Computed values

Calculations on an isolated pair of neutral Rb and Y atoms (lowest electronic state found, relative to the separate atoms) with scalar-relativistic LDA (remark: not checked against measurements) yield an interatomic potential at 2.2 Å of 2.330 eV, an interatomic potential at 2.4 Å of 0.972 eV, an interatomic potential at 2.6 Å of 0.286 eV, an interatomic potential at 2.8 Å of -0.089 eV, an interatomic potential at 3 Å of -0.296 eV and an interatomic potential at 3.25 Å of -0.402 eV.
With scalar-relativistic PBE0, we obtain for a pair of neutral Ar and Zr atoms in vacuum (state: lowest found, energy reference: free atoms) (remark: not checked against measurements) an interatomic potential at 0.6 Å of 769.7 eV, an interatomic potential at 0.7 Å of 481.6 eV, an interatomic potential at 0.8 Å of 310.4 eV, an interatomic potential at 0.9 Å of 201.6 eV, an interatomic potential at 1 Å of 132.2 eV and an interatomic potential at 1.1 Å of 89.06 eV.
Calculations on a pair of neutral Mg and S atoms in vacuum (state: lowest found, energy reference: free atoms) with scalar-relativistic CCSD(T) (remark: not checked against measurements) yield an interatomic potential at 0.125 Å of 9831.7 eV, an interatomic potential at 0.15 Å of 7235.0 eV, an interatomic potential at 0.2 Å of 4238.9 eV, an interatomic potential at 0.25 Å of 2663.3 eV, an interatomic potential at 0.3 Å of 1779.3 eV and an interatomic potential at 0.35 Å of 1257.4 eV.
With scalar-relativistic PBE0, we obtain for a pair of neutral Ag and Tl atoms in vacuum (state: lowest found, energy reference: free atoms) (remark: not checked against measurements) an interatomic potential at 0.4 Å of 8401.2 eV, an interatomic potential at 0.45 Å of 5866.2 eV, an interatomic potential at 0.5 Å of 4232.6 eV, an interatomic potential at 0.6 Å of 2363.8 eV, an interatomic potential at 0.7 Å of 1367.0 eV and an interatomic potential at 0.8 Å of 810.9 eV.
With scalar-relativistic ωB97M-V, we obtain for a pair of neutral Zr and Xe atoms in vacuum (state: lowest found, energy reference: free atoms) (remark: not checked against measurements) an interatomic potential at 2.4 Å of 1.788 eV, an interatomic potential at 2.6 Å of 0.839 eV, an interatomic potential at 2.8 Å of 0.420 eV, an interatomic potential at 3 Å of 0.239 eV and an interatomic potential at 3.25 Å of 0.139 eV.
With scalar-relativistic LDA, we obtain for an isolated pair of neutral Fe and Br atoms (lowest electronic state found, relative to the separate atoms) (remark: not checked against measurements) an interatomic potential at 0.25 Å of 9408.0 eV, an interatomic potential at 0.3 Å of 6182.0 eV, an interatomic potential at 0.35 Å of 4174.1 eV, an interatomic potential at 0.4 Å of 2833.3 eV, an interatomic potential at 0.45 Å of 1994.3 eV and an interatomic potential at 0.5 Å of 1452.8 eV.
With scalar-relativistic Hartree-Fock, we obtain for a pair of neutral Kr and Rb atoms in vacuum (state: lowest found, energy reference: free atoms) (remark: not checked against measurements) an interatomic potential at 2.2 Å of 5.011 eV, an interatomic potential at 2.4 Å of 2.722 eV, an interatomic potential at 2.6 Å of 1.488 eV, an interatomic potential at 2.8 Å of 0.831 eV, an interatomic potential at 3 Å of 0.484 eV and an interatomic potential at 3.25 Å of 0.269 eV.
Calculations on a pair of neutral N and S atoms in vacuum (state: lowest found, energy reference: free atoms) with scalar-relativistic PBE0 (remark: not checked against measurements) yield an interatomic potential at 0.8 Å of 66.86 eV, an interatomic potential at 0.9 Å of 34.77 eV, an interatomic potential at 1 Å of 15.92 eV, an interatomic potential at 1.1 Å of 5.232 eV, an interatomic potential at 1.2 Å of -0.563 eV and an interatomic potential at 1.3 Å of -3.464 eV.